{"formula": "Na2Li2Ba3SrH12", "sg": "P-4m2", "xc": "r2SCAN+D3(BJ)", "remark": "doubtful: it includes the strain energy of another functional's geometry", "ΔE_mix vs. Fm-3m NaLiBa2H6 and Fm-3m NaLiSr2H6 [meV/atom]": 3.386}
{"formula": "NaLiBaSrH6", "sg": "I-4m2", "xc": "SevenNet-l3i5 (machine-learned potential)", "ΔE_mix vs. Fm-3m NaLiBa2H6 and Fm-3m NaLiSr2H6 [meV/atom]": 5.323}